DFT results

r²SCAN run on ScFeSi3 [I4mm, No. 107], spin-orbit: if heavy finished: logarithmic average phonon frequency ω_log in r2SCAN, including any spin-orbit correction = 23.4 meV, intrinsic London penetration depth from r²SCAN, with any correction for spin-orbit coupling = 65 nm, intrinsic coherence length ξ0 (r²SCAN, SOC-corrected where applicable) = 270 nm, r2SCAN pairing gap variation over the Fermi surface, with spin-orbit correction if any = 67 %, r2SCAN λ⟨ω²⟩ with spin-orbit correction where applied = 375 meV²
r2SCAN+U run on NiTi2O5 [C2/c, No. 15] finished: ρ_calc = 4.65 g/cm³, energy relative to competing phases = 18 meV atom⁻¹
r2SCAN+rVV10 run on LuOBr (lutetium oxybromide) [P4/nmm, No. 129] finished: B0 = 43 GPa
HSE run on K5(O2)Br3 [C2/m, No. 12] finished: calculated minimum direct band gap = 3.41 eV
HSEsol run on NaLiSn2Te3 [R3m, No. 160] finished: calculated E_gap = 1.2 eV
r²SCAN run on Cu2Si2As3P [Pmn21, No. 31] finished: formation energy per atom = -0.1 eV atom⁻¹
Boltzmann equation in r2SCAN+rVV10, with I's mass set to 35.5 run on Zn2SbI [I-42d], temperature: 300, mass of: I, mass: 35.5 finished: average lattice thermal conductivity at 300 K (BTE, r2SCAN) with the atomic mass of one element changed = 0.91 W/m-K, largest principal value of the r2SCAN BTE lattice thermal conductivity tensor at 300 K with the mass of one element artificially altered = 0.97 W/m-K, smallest principal component of the lattice thermal conductivity tensor at 300 K from the Boltzmann transport equation with r²SCAN and a modified mass for one element = 0.88 W/m-K, κL,max/κL,min at 300 K (r²SCAN, BTE, mass of one element modified) = 1.10, direction-averaged κL at 300 K without isotope scattering (r2SCAN phonon BTE, modified atomic mass for one element) = 0.91 W/m-K, average phonon linewidth-to-frequency ratio at 300 K from the r2SCAN Boltzmann transport equation with the mass of one element modified = 7.74 %
r²SCAN run on Mg3ZnTi4O12 [R3, No. 146] finished: ρ_calc = 4.23 g/cm³, energy relative to competing phases = 3 meV atom⁻¹, E_coh per atom = 6.07 eV atom⁻¹
GGA-PBEsol run on U2Cr2C3 [C2/m, No. 12], (201) face, no spin finished: surface energy = 2.8 J/m^2
HSE run on B2P2H10 [P1, No. 1] finished: calculated E_gap = 6.5 eV
r²SCAN run on Cs5Rb4AuO [Cmcm, No. 63] finished: formation energy per atom = -0.3 eV atom⁻¹
r2SCAN+rVV10 run on cubic diamond (carbon) finished: net magnetic moment μ = 0.0 μB per atom